silver manganese tin telluride Ag2MnSnTe4 (space group I-42m) by DFT-r2SCAN -> net magnetization 0.00 Bohr magnetons per atom
barium gallium aluminum oxide BaGaAlO4 (space group C2) by DFT-HSE06 -> theoretical bandgap 5.35 eV
Li2SrGeS4 (space group I-42m) by HSE06+D3 -> net magnetization 0.00 Bohr magnetons per atom
3R beta-CuSCN (space group R3m), interstitial As by the study of a defect (r2SCAN, against HSE06's band edges) -> mid-gap defect formation energy in the most favourable chemical-potential limit 2.71 eV, interstitial formation energy at mid-gap (elemental reference) 2.32 eV
lithiotantite (LiTa3O8), substitutional rhodium impurity at the tantalum site (Rh(Ta)) by r2SCAN, against HSE06's band edges -> donor ionisation energy (EC − ED) 3.72 eV, acceptor ionisation energy (EA − EV) 1.99 eV, trap depth of the deepest defect level, relative to the nearest band edge 2.54 eV
yttrium tin nitride Y4SnN3 (space group P6_3/mmc) by a learned potential, on slabs that it relaxed and DFT didn't -> Wulff-averaged surface energy from slabs optimized by a machine learning interatomic potential without DFT relaxation 1.689 J/m^2, area fraction of the dominant facet family in the Wulff shape (MLIP-relaxed slabs, no DFT relaxation) 52 %, flatness of the Wulff polyhedron based on surface slabs relaxed only with a machine-learned force field 1, Wulff shape elongation (MLIP-relaxed slabs, no DFT relaxation) 1.15, Wulff shape sphericity (MLIP-relaxed slabs, no DFT relaxation) 0.96
InAsSe (space group Pnma) by DFT-HSE06 -> valence band complexity factor Nv*K* from HSE06 2.8, HSE06 hole effective mass along the lightest direction 0.34 m_0, mh* in the heaviest direction (HSE06) 1.86 m_0, HSE06 minimum direct VB1–VB2 splitting near the VBM 0.00 eV, assured HSE06 complexity factor for holes 2.8, assured hole density-of-states effective mass (HSE06) 1.18 m_0
Hg3BeSe4 (space group I-42m) by HSE06 with spin-orbit coupling where it matters, at 300 K -> density of states effective mass of holes calculated with the HSE06 hybrid functional 0.46 m_0